Calculations on BaCr3(BO3)4 (R32, no. 155) with r2SCAN+U yield a size of the Cr NMR quadrupolar coupling CQ of 10.8 MHz and a highest ν_NQR(Cr) of 5.42 MHz.
With r2SCAN meta-GGA, we obtain for TiAl2Ge (I4/mmm, no. 139) a size of the Al NMR quadrupolar coupling CQ of 1.96 MHz, a highest ν_NQR(Al) of 0.589 MHz, an electric field gradient (EFG) Vzz at germanium nuclei of 16.0 ×10²¹ V/m², a quadrupole asymmetry parameter for germanium of 0.00, a size of the Ge NMR quadrupolar coupling CQ of 75.8 MHz and a highest ν_NQR(Ge) of 12.6 MHz.
With r2SCAN+rVV10, we obtain for K2CaThS4 (P2/m, no. 10) a size of the Th NMR quadrupolar coupling CQ of 1437 MHz and a highest ν_NQR(Th) of 394 MHz.
With r2SCAN meta-GGA, we obtain for Hf2TiNiPd3As4 (Pm, no. 6) a size of the Ni NMR quadrupolar coupling CQ of 7.60 MHz and a highest ν_NQR(Ni) of 4.02 MHz.